1. La₄PoTe₃ (#221): AM05+SOC density of states within about 0.4 eV of the Fermi level 0.729 states/eV per atom
2. Y₅IrZn₄ (#123): DFT-PBEsol density of states within about 0.4 eV of the Fermi level 0.750 states/eV per atom
3. Ga₇AlN₅As₃ (#1), substitutional phosphorus impurity at the nitrogen site (P_N) (site 3 of 5), 1-in-10 replacement: PET-OMAD-S (machine-learned potential) substitution energy 0.36 eV
4. MgZr₃N₄ (#139), (100)-oriented surface, 11.3-Å-thick slab: DFT (r2SCAN) density of states within about 0.2 eV of the Fermi level 0.259 states/eV per atom